First-principles data

crystal  system  functional  remark  net Bader charge per area of the H [e/nm²]
bcc tungsten (110) junction containing 3.5 hydrogen atoms per square nanometre at the interface  layers listed bottom to top, close-packed directions aligned  r²SCAN  an idealized interface  -2.1